| formula | symmetry | theory | remark | result | experiment |
|---|---|---|---|---|---|
| trigonal Ca4Te3Zn2 | P-3m1 | r²SCAN | - | root mean square Fermi velocity 4.00 10⁵ m/s; Drude plasma frequency for E ∥ a 2.68 eV; unscreened plasma frequency along b 2.68 eV; intraband plasma frequency for c-axis polarisation 0.73 eV | - |
| orthorhombic Ga4InS5 (210) surface | Pnnm | r2SCAN+rVV10 | may be polar | surface energy γ 0.58 J/m² | - |
| tetragonal NbO4Rh | I4_1md | HSE | - | computed E_gap 2.52 eV | - |
| orthorhombic GeLi | Cmcm | r²SCAN | - | D_calc 3.88 g/cm³; decomposition energy (negative if stable) 58 meV atom⁻¹; cohesive energy (E_coh) 2.97 eV atom⁻¹; total density of states (TDOS) at E_F 0.21 per eV per atom | GeLi (I41/a): density = 3.75 g/cm³ |